## IrPS (P2₁3), Cl(S) center, at the allowed chemical potentials that minimize its formation energy
r²SCAN with HSE06 band edges results
remark: further charges may be stable
formation energy with Fermi level in mid gap: 1.36 eV

## silver hexafluoroantimonate (AgSbF₆) (Ia3̄), Sr(Ag) center, at the allowed chemical potentials that minimize its formation energy
r²SCAN with HSE06 band edges results
formation energy with Fermi level in mid gap: -0.54 eV

## ordered Ba₀.₅Sr₀.₅ZnOSe (P3m1), V(Se) center, 1a (0, 0, 0.7), allowed μi giving the lowest defect ΔHf
r²SCAN with HSE06 band edges results
formation energy with Fermi level in mid gap: 1.39 eV

## N₄Sr₃W (Pmn2₁), W(N) center, Wyckoff site 4b, x = 0.2, y = 0.69, z = 0.55, growth conditions minimizing the defect formation energy
r²SCAN with HSE06 band edges results
remark: further charges may be stable
formation energy with Fermi level in mid gap: 6.83 eV

## ordered In₀.₈₇₅Ga₀.₁₂₅P (F4̄3m), Si(Ga) center, at the allowed chemical potentials that minimize its formation energy
r²SCAN+rVV10 with HSE06 band edges results
formation energy with Fermi level in mid gap: 0.08 eV

## CuHfScSe₄ (Imma), Cu(Sc) center, at the allowed chemical potentials that minimize its formation energy
r²SCAN with HSE06 band edges results
remark: further charges may be stable
formation energy with Fermi level in mid gap: 1.02 eV

## ordered Ga₀.₇₅Al₀.₂₅Sb (P4̄3m), Si(Ga) center, at the allowed chemical potentials that minimize its formation energy
r²SCAN+rVV10 with HSE06 band edges results
formation energy with Fermi level in mid gap: 0.81 eV

## dicalcium hexaborate (Ca₂B₆O₁₁) (P2₁/c), Oᵢ center, at the allowed chemical potentials that minimize its formation energy
r²SCAN with HSE06 band edges results
remark: further charges may be stable
formation energy with Fermi level in mid gap: 1.22 eV